Computed values

β-Ga$_2$O$_3$ (space group C2/m), Hf–H complex (Hf$_\text{Ga}$–H$_\text{i}$), charge 0, on the Ga site with 6 O at 1.94 to 2.07 Å, atom: O with 3 Ga at 1.87 to 1.88 Å, 2.3 Å from the defect | HSE06 ΔSCF on r2SCAN geometries (remark: such values missed their lab check) | oxygen 1s core-electron binding energy minus its value at the same site in the defect-free lattice -0.49 eV | O 1s binding energy minus its site-averaged value in the defect-free lattice -0.36 eV
gas-phase ion-pair formation e⁻ + AgCl(PMe3) → Ag(PMe3)⁺ + Cl⁻ + e⁻ | CCSD(T)//ωB97X-D3(BJ) (remark: not checked against measurements) | thermochemical threshold at 0 K 6.18 eV
an adlayer of atomic O on Al/Cu-terminated η2-CuAl(001) (axes b < c < a), 1.23 nm² cell | rev-vdW-DF2 (remark: the surface itself rearranges; at best metastable in rev-vdW-DF2; lies above a mixture of thinner and denser layers in rev-vdW-DF2) | work function for an areal density of 6.5 adsorbates per nm² 5.24 eV | average Bader charge per adsorbate at a coverage of 6.5 nm⁻² -1.64 e
decomposition of SiCl$_2$I* to SiCl$_2$* and I* on the Sc/Si-terminated (010) surface of ScSi indexed with c < a < b | optB88-vdW//rev-vdW-DF2 (remark: the same calculation in rev-vdW-DF2 missed its lab check; further bonds break past the saddle) | E$_{TS}$ − E$_{IS}$, with the adsorbed reactant as initial state 0.08 eV